formula & functional & remark & result \\
\hline
Im$\bar{3}$m W(100) deposited on P4/nmm PbClF(001) & r2SCAN+rVV10 & this method failed a lab check: work of separation & W$_{sep}$ 1.39 J m-2 \\
Pmn2$_{1}$ Cu$_{2}$MgSiS$_{4}$(110) deposited on R$\bar{3}$m B$_{6}$P(0001) & r2SCAN+rVV10 & - & W$_{sep}$ 1.40 J m-2; shortest interatomic distance across the interface 1.87 Å; interfacial dipole shift -1.62 eV \\
Cmcm TiSi$_{2}$(010) deposited on Pm$\bar{3}$m YPd$_{3}$(100) & r2SCAN+rVV10 & - & W$_{sep}$ 4.36 J m-2; shortest interatomic distance across the interface 2.36 Å; ΔΦ (film relative to the substrate) 0.43 eV \\
R3c Ag$_{3}$AsSe$_{3}$(11$\bar{2}$0) deposited on I4$_{1}$/a SrWO$_{4}$(112) & r2SCAN+rVV10 & - & W$_{sep}$ 0.46 J m-2; shortest interatomic distance across the interface 2.33 Å; interfacial dipole shift 0.24 eV \\
I4/mmm TaNi2(110) on P4/mmm CoPt(101) & r2SCAN+rVV10 & - & W$_{sep}$ 4.89 J m-2; shortest interatomic distance across the interface 2.58 Å; ΔΦ (film relative to the substrate) -0.33 eV \\
I41/amd Sn(100) on P4/mmm FePt(001) & r2SCAN+rVV10 & - & W$_{sep}$ 2.83 J m-2; shortest interatomic distance across the interface 2.64 Å; ΔΦ (film relative to the substrate) -0.50 eV \\
Fd$\bar{3}$m MgCu$_{2}$(100) deposited on Pm$\bar{3}$m NdZn(100) & r2SCAN+rVV10 & - & W$_{sep}$ 2.76 J m-2; shortest interatomic distance across the interface 2.31 Å; ΔΦ (film relative to the substrate) 0.26 eV \\
Pm$\bar{3}$m SrHg(111) deposited on P6$_{3}$/mmc Pt$_{2}$B(0001) & r2SCAN+rVV10 & - & W$_{sep}$ 2.45 J m-2; shortest interatomic distance across the interface 2.82 Å; ΔΦ (film relative to the substrate) -2.44 eV \\
F$\bar{4}$3m ZnS(110) deposited on Pnma LaAsTe(001) & r2SCAN+rVV10 & - & W$_{sep}$ 0.64 J m-2; shortest interatomic distance across the interface 2.59 Å; interfacial dipole shift 0.53 eV \\
Fm$\bar{3}$m NbN(100) deposited on P$\bar{4}$m2 AlInP$_{2}$(100) [zincblende (110)] & r2SCAN+rVV10 & this method failed a lab check: work of separation & W$_{sep}$ 1.06 J m-2 \\
Cmcm Ta$_{3}$N$_{5}$(001) deposited on P6$_{3}$/mmc MgMoN$_{2}$(0001) & r2SCAN+rVV10 & - & W$_{sep}$ 3.08 J m-2; shortest interatomic distance across the interface 1.97 Å; interfacial dipole shift 0.30 eV \\
Pmc2$_{1}$ InGaN$_{2}$(010) [wurtzite (10-10)] deposited on R$\bar{3}$ MnTiO$_{3}$(01$\bar{1}$2) & r2SCAN+rVV10 & - & W$_{sep}$ 1.41 J m-2; shortest interatomic distance across the interface 1.88 Å; interfacial dipole shift 0.24 eV \\
P6$_{3}$/mmc Ti(10$\bar{1}$0) deposited on P2$_{1}$/c CaTiSiO$_{5}$(100) & r2SCAN+rVV10 & this method failed a lab check: work of separation & W$_{sep}$ 2.14 J m-2 \\
I4/m Hf5Te4(110) on P4/nmm LaSF(001) & r2SCAN+rVV10 & this method failed a lab check: work of separation & W$_{sep}$ 0.72 J m-2 \\
Fd-3m Ge(110) on Pn-3m SiC2N4(110) & r2SCAN+rVV10 & - & W$_{sep}$ 0.74 J m-2; shortest interatomic distance across the interface 1.93 Å; interfacial dipole shift -0.05 eV \\
P63/m Nb3S4(10-10) on Cmcm YGe(111) & r2SCAN+rVV10 & - & W$_{sep}$ 1.83 J m-2; shortest interatomic distance across the interface 2.46 Å; ΔΦ (film relative to the substrate) -0.13 eV \\
Fm$\bar{3}$m HfO$_{2}$(110) deposited on F$\bar{4}$3m InP(110) & r2SCAN+rVV10 & - & W$_{sep}$ 0.88 J m-2; shortest interatomic distance across the interface 2.03 Å; interfacial dipole shift -1.86 eV \\
P$\bar{3}$m1 NiTe$_{2}$(0001) deposited on Ibam SiS$_{2}$(110) & r2SCAN+rVV10 & this method failed a lab check: work of separation & W$_{sep}$ 0.17 J m-2 \\
Bi(0001) on YF3(010) (β-YF3 structure) & r2SCAN+rVV10 & this method failed a lab check: a work of adhesion's change between two substrates & W$_{sep}$ 0.21 J m-2; W$_{ad}$ (capped at 2γ_metal) 0.21 J m-2; contact angle 110 ° \\
In(101) on ScB2(10−11) (aluminium diboride structure) & r2SCAN+rVV10 & - & W$_{sep}$ 1.79 J m-2; W$_{ad}$ (capped at 2γ_metal) 1.03 J m-2; contact angle 0 °; interfacial spacing d 2.26 Å \\
Cmcm YSi(010) on Pna21 ZnCl2(010) & r2SCAN+rVV10 & this method failed a lab check: work of separation & W$_{sep}$ 1.37 J m-2 \\
Pbca HfO$_{2}$(010) deposited on R$\bar{3}$m GeSb$_{2}$Te$_{4}$(0001) & r2SCAN+rVV10 & - & W$_{sep}$ 0.40 J m-2; shortest interatomic distance across the interface 2.91 Å; interfacial dipole shift 0.65 eV \\
Pm-3m LaAlO3(110) on P21/m PbTi3O7(100) & r2SCAN+rVV10 & - & W$_{sep}$ 1.42 J m-2; shortest interatomic distance across the interface 1.79 Å; interfacial dipole shift 1.45 eV \\
Fm$\bar{3}$m ZrO$_{2}$(110) deposited on P2$_{1}$3 FeSi(110) & r2SCAN+rVV10 & - & W$_{sep}$ 1.63 J m-2; shortest interatomic distance across the interface 1.70 Å; interfacial dipole shift -2.39 eV \\